[DFT-LDA] In₈P₄As₃Sb in Cm, Hg atom occupying an In lattice site (Hg(In)) (site 7 of 8), 1 out of 16 (remark: doubtful: it includes the strain energy of another functional's geometry): substitutional energy = 0.8 eV
[HSE] HgP₂ in Pna2₁, Cd atom occupying a Hg lattice site (Cd(Hg)), x_Cd = 12.5%: calculated largest eigenvalue gap in the neighborhood of the Fermi level = 1.930 eV, calculated energy gap between occupied and unoccupied states = 1.930 eV